La$_{6}$As$_{2}$SeS$_{3}$ (space group C2/m), V$_{\mathrm{S}}^{0}$ center (site 1 of 2), 36-atom supercell, referenced to the pure elements; LDA (remark: doubtful: it includes the strain energy of another functional's geometry); E$_{f}$: 5.16 eV
Ni$_{5}$O$_{8}$ (100) surface (space group C2/m), 4.5 Å thin film; r2SCAN+rVV10 (remark: not the ground state); IP: 5.99 eV
MoTi$_{4}$C$_{4}$ (100) surface (space group I4/m), 13.5 Å thin film; MACE-MPA-0 (machine-learned potential); surface energy per unit area: 2.59 J/m2
Al$_{4}$Ag$_{2}$MoNb (space group Pmm2), Au$_{\mathrm{Ag}}$ center (next to 2 Ag, 6 Al, 2 Mo and 2 Nb), site fraction 1/8; r²SCAN; N(E) within ~0.4 eV of E$_{F}$: 0.622 states/eV per atom
Ga$_{4}$N$_{3}$As (space group Pm), Sb$_{\mathrm{As}}$ center, site fraction 1/4; mBEEF (remark: doubtful: it includes the strain energy of another functional's geometry); substitution energy: 2.15 eV
BaZn2 (space group Imma), (110) surface, 10.5 Å film; HSE06; N(E) within ~0.2 eV of E$_{F}$: 0.497 states/eV per atom
Ba$_{2}$GeO$_{2}$Te$_{2}$ (010) surface (space group P2$_{1}$/m), 12.8 Å thin film; r²SCAN; electron affinity χ: 3.59 eV
HgCd$_{4}$MgS$_{6}$ (space group Cm), Hg$_{\mathrm{Cd}}^{0}$ center (site 2 of 4), supercell size: 36 atoms; HSE06; average outward breathing displacement of the defect's nearest neighbours: 0.015 Å; max. displacement of host atoms: 0.026 Å
Y$_{2}$BaO$_{2}$ (101) surface (space group I4/mmm), 7.7 Å thin film; rev-vdW-DF2 (remark: doubtful: it includes the strain energy of another functional's geometry); surface energy per unit area: 0.74 J/m2
Zn$_{2}$AgAu$_{2}$Sr (space group P$\bar{3}$m1), V$_{\mathrm{Sr}}^{0}$ center, 36-atom supercell, referenced to the pure elements; r²SCAN (remark: doubtful); E$_{f}$: 3.45 eV
Ca$_{2}$Rb$_{3}$CsH$_{8}$ (space group Amm2); evGW0@r2SCAN; theoretical band gap: 6.13 eV
Cu$_{6}$Sc$_{5}$Mg (space group Immm); PBEsol; enthalpy of formation: -0.24 eV/atom
Mo$_{3}$TaSe$_{7}$Te (space group Cm), V$_{\mathrm{Se}}^{0}$ center (site 3 of 7), supercell size: 24 atoms; mBEEF; N(E) within ~0.4 eV of E$_{F}$: 0.230 states/eV per atom
NbTiGe (10$\bar{1}$0) surface (space group P$\bar{6}$2m), 5.9 Å thin film; HSE06 (remark: doubtful: it includes the strain energy of another functional's geometry); surface energy per unit area: 2.58 J/m2
CuAu (110) surface (space group Pm$\bar{3}$m), 10.8 Å thin film; LDA; N(E) within ~0.2 eV of E$_{F}$: 0.341 states/eV per atom
Li4SeO5 (space group C2/c), (001) surface, 7.8 Å film; PBEsol; IP: 5.43 eV
Zn$_{2}$AuMn (100) surface (space group I$\bar{4}$m2), 8.0 Å thin film; HSE06; workfunction: 4.22 eV
RbI$_{3}$ (space group Pnma), Na$_{\mathrm{Rb}}$ center, site fraction 1/8; HSE06; theoretical maximum bandgap in the neighbourhood of the Fermi energy: 2.681 eV; theoretical E$_{gap}$ (HOMO-LUMO): 2.681 eV
HfY$_{2}$N$_{3}$ (001) surface (space group I4/mmm), 14.1 Å thin film; r2SCAN+SOC; surface energy per unit area: 1.03 J/m2
InAgNi$_{2}$ (space group P$\bar{6}$m2), Mg$_{\mathrm{In}}$ center (9-fold site), site fraction 1/9; HSE06; N(E) within ~0.4 eV of E$_{F}$: 0.461 states/eV per atom
Cu2GeS3 (space group Imm2), Si substituting for Ge, 1 in 5; HISS; N(E) within ~0.4 eV of E$_{F}$: 0.004 states/eV per atom
In$_{3}$AgAuPdY$_{3}$ (space group P3), In$_{\mathrm{Y}}^{0}$ center, 27-atom supercell, referenced to the pure elements; GAM (remark: doubtful: it includes the strain energy of another functional's geometry); E$_{f}$: 1.12 eV
GaInNa$_{2}$Se$_{4}$ (100) surface (space group I$\bar{4}$), 13.4 Å thin film; PBEsol; electron affinity χ: 4.33 eV
NiGeP$_{3}$ (010) surface (space group Cc), 5.3 Å thin film; HSE06; workfunction: 4.59 eV
ThBaSb$_{2}$ (11$\bar{2}$0) surface (space group R$\bar{3}$m), 4.6 Å thin film; PBEsol; surface energy per unit area: 0.74 J/m2
VLuO$_{4}$ (space group C2/c), In$_{\mathrm{V}}$ center, site fraction 1/4; RS-DDH; theoretical maximum bandgap in the neighbourhood of the Fermi energy: 2.370 eV; theoretical E$_{gap}$ (HOMO-LUMO): 2.370 eV; total magnetic moment per cell: 2 μB; max. atomic spin moment m$_{s}$: 0.715 μB; vs measured: undoped VLuO4 (I41/amd): band gap = 3.8 eV (single crystal)
Zn$_{4}$Ag$_{3}$CuLi (space group Imm2); PBEsol; N(E) within ~0.4 eV of E$_{F}$: 0.268 states/eV per atom; energy of mixing ΔE$_{mix}$ (reference states: LiAg$_{4}$Zn$_{4}$ and LiCu$_{4}$Zn$_{4}$, both in space group I4/mmm): 17.39 meV per atom
AlCu$_{2}$Ni (space group Cm), V$_{\mathrm{Cu}}^{0}$ center (next to 3 Al and 9 Cu), supercell size: 36 atoms; HSE06; N(E) within ~0.4 eV of E$_{F}$: 0.307 states/eV per atom
MnMoV$_{2}$ (space group P4/mmm), neutral vanadium-on-Mn antisite defect, supercell size: 32 atoms; r²SCAN; N(E) within ~0.4 eV of E$_{F}$: 0.630 states/eV per atom
CaRuPd2Ga4 (space group R-3m), Hf substituting for Ca, 1 in 4; HSEsol; N(E) within ~0.4 eV of E$_{F}$: 0.274 states/eV per atom
VNbO$_{5}$ (space group P2$_{1}$/m); HSE06+D3; energy of mixing ΔE$_{mix}$ (reference states: V$_{2}$O$_{5}$ and Nb$_{2}$O$_{5}$, both in space group P21/m): 29.67 meV per atom
Cu$_{3}$Al$_{2}$Mo (space group C2); PBEsol (remark: doubtful: the cell and its end members may not have kept one structure); energy of mixing ΔE$_{mix}$ (reference states: MoAl$_{5}$ and MoCu$_{5}$, both in space group R32): -34.41 meV per atom